Computed values

crystal & case & method & remark & binding energy relative to separate adsorbed clusters of 2 and 2 atoms (positive if bound) [eV] \\
\hline
Mn_4 cluster supported on a WS2 monolayer & lowest form found, unreacted with the surface & HSE06+D3(BJ)//r²SCAN+rVV10 & the same calculation in r2SCAN+rVV10 missed its lab check; rests on an intact structure that is metastable against reacting with the surface & 1.63 \\